Compound & Space group & System & Theory & Calculated smallest valence-to-conduction band gap at the same k-point [eV] \\
\hline
Mg$_{2}$TiO$_{4}$ & Imma & at 12 GPa & HSE06 & 5.242 \\